- Lu2PbF8 in #8: HSE06 hybrid DFT calculated smallest direct gap 7.37 eV, calculated SOC-corrected band gap 6.61 eV, crystallographic density Dx 7.95 g/cm³, energy above the convex hull of competing phases 5 meV atom⁻¹
- Co2BiNaO6 in #146: HSE06 hybrid DFT calculated smallest direct gap 1.06 eV